Calculated properties

[HSE12] Rh₃V (P6₃/mmc), (0001) face, film thickness 8.5 Å: electronic DOS in a window of about ±0.2 eV centered on the Fermi energy = 0.759 states/eV per atom
[MGGAC] AgMgSr, film, in (100) orientation,, thickness ≈ 8 Å, indices referred to the ordered cell, Pt substituted for the outermost Ag (remark: doubtful): electronic DOS in a window of about ±0.2 eV centered on the Fermi energy = 0.621 states/eV per atom
[PBEsol+SOC] MnRbSe₂ (I4̄m2): electronic DOS in a window of about ±0.2 eV centered on the Fermi energy = 0.451 states/eV per atom, maximum atom-resolved spin moment = 3.671 μ_B, highest atom-resolved orbital moment m_L in absolute value = 0.032 μ_B
[r2SCAN+SOC] InLa₄Zn₂ (R3̄m), (0001) face, film thickness 8.4 Å: electronic DOS in a window of about ±0.2 eV centered on the Fermi energy = 1.422 states/eV per atom
[HSE06 hybrid DFT] LaPdGe2, (001) film, about 9 Å thick: electronic DOS in a window of about ±0.2 eV centered on the Fermi energy = 0.338 states/eV per atom
[HSE06 hybrid DFT] InPd₂Sb (P2₁/c), (001) face, film thickness 9.2 Å: electronic DOS in a window of about ±0.2 eV centered on the Fermi energy = 0.297 states/eV per atom
[DFT (PBEsol)] GaLa₂NiSi₂ (Imm2): electronic DOS in a window of about ±0.2 eV centered on the Fermi energy = 0.699 states/eV per atom, G_VRH = 45.33 GPa, Hill Young's modulus E_H = 116.9 GPa, Hill-averaged Poisson ratio = 0.289, polycrystalline longitudinal sound velocity = 4.985 km/s, polycrystalline transverse sound velocity = 2.715 km/s
[DFT (PBEsol)] Ga₂Pd₂ScY (P3̄m1), (112̄0) face, film thickness 8.8 Å: electronic DOS in a window of about ±0.2 eV centered on the Fermi energy = 0.842 states/eV per atom
[DFT (PBEsol)] O₇Ti₂V₂ (C2/m), (010) face, film thickness 4.3 Å: electronic DOS in a window of about ±0.2 eV centered on the Fermi energy = 0.621 states/eV per atom, spin polarization near E_F = 99.40 %, maximum atom-resolved spin moment = 1.373 μ_B
[HSE06 hybrid DFT] AsMn₂P (Pmn2₁), (010) face, film thickness 10.6 Å: electronic DOS in a window of about ±0.2 eV centered on the Fermi energy = 0.367 states/eV per atom, spin polarization near E_F = -18.96 %, maximum atom-resolved spin moment = 3.436 μ_B
[DFT-LDA] Y4ZnAl (P4/mmm): electronic DOS in a window of about ±0.2 eV centered on the Fermi energy = 1.156 states/eV per atom
[rMS-RPBEl] MoTaV, film, in (100) orientation,, thickness ≈ 8 Å, indices referred to the ordered cell, Ti substituted for the outermost V: electronic DOS in a window of about ±0.2 eV centered on the Fermi energy = 0.904 states/eV per atom